Simulation summary

At the vdW-DF level, C1 Se2 (P42/mnm) shows an electron effective mass of 1.62 m_e.